Computed values

According to r2SCAN, ScRhIr₆ (space group Fm3̄m, #225) (remark: metallic, and in good metals electrons carry most of the heat) has a Pugh's ratio B/G of 1.64, a longitudinal sound velocity of 5.49 km/s, a transverse speed of sound of 3.18 km/s, a mean sound velocity vm of 3.53 km/s, a Debye temperature θD of 431 K and an amorphous limit of the lattice thermal conductivity of 1.1 W/(m K). According to r²SCAN+U, YbNi2F8 (space group C2) has an energy above the convex hull of 91 meV atom⁻¹, a mass density of 5.73 g/cm³ and a spin-orbit-corrected formation energy per atom of -2.727 eV per atom. At the r²SCAN+rVV10 level, ZrN₂I₄ (space group P1̄, #2) shows an average electron effective mass of 0.81 mₑ. At the r²SCAN+rVV10 shifted to the HSE06 gap level, Cs₂PoO₃ (space group P3̄, #147) shows an energy at which direct absorption first reaches 1 per micrometre of 4.69 eV, a computed absorption onset energy minus bandgap of 0.20 eV, an energy at which direct absorption first reaches 10 per micrometre of 4.88 eV, an optical absorption coefficient for vertical transitions at a wavelength of 589 nm of 0.00 per μm and an ideal solar conversion efficiency of a 0.5 micron thick PV cell without phonon-assisted absorption of 0.0 %. According to r2SCAN, BiTaO4 (space group Cm) has a magnitude of e²qQ/h at the Ta site of 1119 MHz and a highest nuclear quadrupole resonance frequency of tantalum of 238 MHz. At the r2SCAN level, Bi₂CuO₃(SO₄) (space group C2/c, #15) shows an average electron effective mass of 4.60 mₑ. At the r²SCAN+rVV10 level, La₆MnBr₁₀ (space group P1̄, #2) shows a hole effective mass at 15° from [110] of 2.5 mₑ, a hole effective mass at 14° from the normal to the ab plane of 3.0 mₑ and a hole effective mass at 15° from [11̄0] of 3.1 mₑ. At the r2SCAN level, NaMg(SO₄)₂ (space group P3̄m1, #164) shows a distance between the nearest sulfur and oxygen atoms of 1.47 angstrom, a distance between the nearest magnesium and oxygen atoms of 2.03 angstrom and a distance between the nearest sodium and oxygen atoms of 2.58 angstrom. According to r2SCAN, AuRhSe₄ (space group P2/m, #10) has an ε″ (interband, 3 eV) of 13 and an ε″ (interband, 5 eV) of 5.5. At the r2SCAN level, CaZn₃O₄ (space group Amm2, #38) shows a zz component of the Ca electric-field-gradient tensor in its principal axis system of -2.81 ×10²¹ V/m², a (Vxx − Vyy)/Vzz at the Ca site of 0.10, a magnitude of e²qQ/h at the Ca site of 2.77 MHz and a highest nuclear quadrupole resonance frequency of calcium of 0.593 MHz. At the r²SCAN+rVV10 level, Ti₃Te₂ (space group I4/mmm, #139) shows a formation enthalpy of -0.64 eV per atom. According to r2SCAN, BaAu4Sn (space group C2/m) has a Sn 5p PDOS per atom integrated over occupied states of 3.0 and a band center ε_5p − EF of occupied Sn states of -3.34 eV. According to HSE06, Li₃Mn₂TiSe₆ (space group C2/m, #12) has a computed single-spin-channel band gap of 1.53 eV. At the r²SCAN shifted to the HSE06 gap level, ilmenite CdTiO₃ shows a refractive index perpendicular to the c axis at 589 nm of 2.28 and an index of refraction along c at a wavelength of 589 nm of 2.17. At the r2SCAN level, AgSbSe₂ (space group C2/c, #15) shows a Bader volume averaged over Ag sites of 20.7 Å³, a Bader volume averaged over Sb sites of 23.5 Å³ and a Bader volume averaged over Se sites of 27.5 Å³. According to r²SCAN+rVV10 shifted to the HSE06 gap, Ca₄BiI₅ (space group C2/m, #12) has a computed absorption onset energy minus bandgap of 0.06 eV, an energy at which direct absorption first reaches 10 per micrometre of 3.18 eV, an optical absorption coefficient for vertical transitions at a wavelength of 589 nm of 2.3 per μm and an ideal solar conversion efficiency of a 0.5 micron thick PV cell without phonon-assisted absorption of 19.9 %. At the r2SCAN level, CaLaMg10 (space group Pmmm) shows a ħω_p of 3.63 eV, an RMS Fermi velocity of 4.92 ×10⁵ m/s, an electrical resistivity times electron MFP of 20.3 ×10⁻¹⁶ Ω m², a lowest plasma frequency ωp of 2.98 eV, a maximum plasma energy ħω_p of 4.40 eV and a ρ0λ along the best axis of 14.6 ×10⁻¹⁶ Ω m². At the r2SCAN level, Sr₂Pd₃ZnSn₄ (space group P4̄m2, #115) shows a real part of the dielectric function at 633 nm of -7.3 and an imaginary permittivity ε″ at 633 nm of 12. According to r²SCAN+rVV10, K₂NaCaCl₅ (space group Cmc2₁, #36) has a K 3p PDOS per atom integrated over occupied states of 6.0, a mean energy of the filled potassium 3p states measured from the valence band edge of -11.12 eV, a Cl 3p PDOS per atom integrated over occupied states of 5.8 and a mean energy of the filled chlorine 3p states measured from the valence band edge of -1.02 eV. According to r2SCAN, NdRh₃C (space group Pm3̄m, #221) has an ε″ (interband, 3 eV) of 17 and an ε″ (interband, 5 eV) of 11. At the r2SCAN level, Ca2Zn4InGe3 (space group P-4m2) shows a distance between the nearest zinc and germanium atoms of 2.41 angstrom, a distance between the nearest zinc and indium atoms of 2.67 angstrom and a distance between the nearest calcium and germanium atoms of 3.23 angstrom. At the r²SCAN+rVV10 shifted to the HSE06 gap level, C₁₄H₁₅N₃ (space group P1̄, #2) shows a computed absorption onset energy minus bandgap of 0.06 eV, an energy at which direct absorption first reaches 10 per micrometre of 2.06 eV and an ideal solar conversion efficiency of a 0.5 micron thick PV cell without phonon-assisted absorption of 16.0 %. At the r2SCAN level, Mn₃Co₂ (space group R3̄m, #166) shows a real part of the dielectric function at 633 nm of 5.1 and an imaginary permittivity ε″ at 633 nm of 27. According to r2SCAN, CaPdGa₂Al₄ (space group P4/mmm, #123) has a ħω_p (intraband, unscreened) of 5.36 eV, a lowest of the three principal unscreened plasma energies of 4.75 eV, a lowest plasmon energy of 14.61 eV, a fraction of incident sunlight absorbed by an opaque specimen of 42 %, a visible transmittance T_vis at a film thickness of 10 nm of 26 % and a width of the hyperbolic region of 0.00 eV.